Simulation summary

## reaction Co(tmeda)Cl2(g) + 1/2 SiH2I2(g) → Co(s) + tmeda(g) + 1/2 SiCl2(g) + 1/2 I2(g) + HCl(g), tmeda: tetramethylethylenediamine
optB88-vdW//rev-vdW-DF2 results
remark: this method missed its lab check, putting depositions too far uphill
ΔE_rxn (electronic): 1.42 eV
free energy change of the reaction at 200 °C, 1 bar of each gas: 0.31 eV
free energy change of the reaction at 300 °C, 1 bar of each gas: 0.11 eV
free energy change of the reaction at 400 °C, 1 bar of each gas: -0.09 eV

## gas-phase ion-pair formation e⁻ + Rh(EtCp)(C2H4) → Rh(EtCp)⁻ + C2H4⁺ + e⁻
ωB97M-V//ωB97X-D3(BJ) results
remark: not checked against measurements
thermochemical threshold Eth(0 K): 11.48 eV

## F on O's site in amorphous Ga-Zn oxide (Ga:Zn = 1:2), at an O site originally bonded to Ga at 1.87 Å, Zn at 1.99 Å, Zn at 2.20 Å, Zn at 2.21 Å
r2SCAN results
remark: a learned potential made the glass; not checked against measurements; one site in one model
energy change on filling the oxygen vacancy from ½F2 (charge 0 before and +1 after, Fermi level at the conduction band edge, negative if favourable): -4.17 eV
energy change on filling the oxygen vacancy from ½F2 (charge +2 before and +1 after, Fermi level at the conduction band edge, negative if favourable): -4.93 eV

## clean W(110), reaction EtOH → OEt* + H* (by O-H scission; EtOH = ethanol), 1.13 nm² slab cell, gas phase at 10 Pa
transition-state theory on rev-vdW-DF2//r²SCAN+rVV10 results
remark: this method missed its lab check on sticking probabilities
Arrhenius activation energy of the reaction from the adsorbed state at 250 °C: 0.16 eV
lg(k/s⁻¹) for the reaction starting from the adsorbed state, 250 °C: 11.1
log kb (base 10, backward reaction, s⁻¹) at 250 °C: -3.2
log10 of the fraction of impinging molecules that react at 250 °C: 0.0

## *SiH3N(CH3)2 → *N(CH3)2 + *SiH3 on the Si-terminated (111) facet of CoSi2
r²SCAN+rVV10//rev-vdW-DF2 results
remark: the same calculation in rev-vdW-DF2 missed its lab check; the surface itself rearranges; only an estimate, as no saddle converged
intrinsic activation energy of the surface step, from the adsorbed reactant: 0.73 eV
apparent activation energy relative to the gas-phase reactant: -0.42 eV

## InGaZnO4 (amorphous, low density, 4.75 g/cm³), In atom (bonded to 3 O and 1 H; to 4 O without the defect; 1.87 Å from the defect) at an O vacancy holding one H (charge +1; as H on metal; the missing O was bonded to 2 In and 1 Ga; nearest metals Ga at 1.9 Å, In at 2.4 Å, In at 2.9 Å, Zn at 3.3 Å and Zn at 4.0 Å)
HSE06 on r²SCAN geometries results
remark: such values missed their lab check, which had only other elements; a learned potential made the glass
¹¹⁵In NMR quadrupolar coupling parameter C_Q: 345 MHz

## bare Ru(0001), surface Ru atom (bonded to 9 Ru, and to Cl of the adsorbate; level with the adsorbate-free surface's top heavy atom; one of 9 alike) beside reacted PCl3 (split into P (on Ru) and 3 × Cl (on Ru)), coverage 0.99 per nm²
RPBE ΔSCF on r²SCAN+rVV10 geometries results
remark: its lab check passed, but had no case like this; other products may be lower
ruthenium 3d5/2 electron binding energy below the Fermi level after calibration against a single experimental peak: 279.79 eV
binding energy offset of the ruthenium 3d5/2 photoemission peak from the substrate's own peak: -0.21 eV

## process H2Se(g) + e⁻ → SeH(g) + H⁺(g) + 2e⁻
r²SCAN-D4//ωB97X-D3(BJ) results
remark: not checked against measurements
thermochemical threshold Eth(0 K): 16.88 eV

## decomposition of chemisorbed or physisorbed CH3CH(CH3)NC(CH3)NC(CH2)CH3 to surface-bound CH3CH(CH3)NC(CH3)NC(CH)CH3 and H on Al/Ni-terminated NiAl(110)
harmonic transition-state theory on RPBE//rev-vdW-DF2 results
200 °C forward rate constant, log10(k/s⁻¹): 5.9
300 °C forward rate constant, log10(k/s⁻¹): 7.3
400 °C forward rate constant, log10(k/s⁻¹): 8.3
log₁₀(k_−1/s⁻¹), reverse step, per site with θ = 1 for each reacting adsorbate, T = 300 °C: 6.2

## gas-phase reaction YCl3(OH2) → YCl3 + H2O
r²SCAN-D4//PBE0-D3(BJ) results
remark: not checked against measurements
bond dissociation enthalpy, ΔH_298: 114.7 kJ mol⁻¹

## B1 vanadium carbide
RPBE//rev-vdW-DF2 results
remark: not checked against measurements
ΔfH at T = 298 K within the harmonic approximation: -0.436 eV atom⁻¹

## (0001) surface of β-Si3N4 with NH2 and NH coverages of 6.0 and 6.0 nm⁻², N atom (in C4H13N2Si; bonded to 2 C and Si; one of 2 alike) of the adsorbed product of the step N-H* + SiH(NMe2)3 → N-SiH(NMe2)2* + HNMe2, θ = 0.67 nm⁻²
r²SCAN ΔSCF on r²SCAN+rVV10 geometries results
remark: its lab check passed, but had no case like this; the product may have lower forms
EB(N 1s) (adsorbate-free surface E_vac = 0, calibrated to one experimental line): 402.66 eV
binding energy offset of the nitrogen 1s photoemission peak from the substrate's own peak: 2.24 eV
initial-state term of ΔEB(N 1s) relative to the substrate line: 1.40 eV
relaxation contribution to the N 1s chemical shift with respect to the substrate peak: 0.84 eV